Task: estimate the r²SCAN result for Zn5Ge [Cmmm, no. 65].
Answer: resistivity times mean free path along worst axis 7.93 ×10⁻¹⁶ Ω m²

Q: What does r²SCAN give for Mg2Pd5Si [Pbam, no. 55]?
A: The resistivity times mean free path along worst axis is 26.4 ×10⁻¹⁶ Ω m².

Q: What does r²SCAN give for ZrCuAuAl [P6_3mc, no. 186]?
A: The resistivity times mean free path along worst axis is 19.4 ×10⁻¹⁶ Ω m².

Task: estimate the r²SCAN result for MgHf2Cu6 [P6/mmm, no. 191].
Answer: resistivity times mean free path along worst axis 14.6 ×10⁻¹⁶ Ω m²

Task: estimate the r²SCAN result for Ta6Fe5Co [Immm].
Answer: resistivity times mean free path along worst axis 12.9 ×10⁻¹⁶ Ω m² and spin polarisation of current 41 %

Q: What does r²SCAN give for Mg2NiSi2 [C2/m, no. 12]?
A: The resistivity times mean free path along worst axis is 22.0 ×10⁻¹⁶ Ω m².

Q: What does r²SCAN give for Ta3Al5 [Cmmm, no. 65]?
A: The resistivity times mean free path along worst axis is 17.4 ×10⁻¹⁶ Ω m².

Task: estimate the r²SCAN+U result for CuIr2O6 [P4_2/mnm, no. 136].
Answer: resistivity times mean free path along worst axis 89.8 ×10⁻¹⁶ Ω m²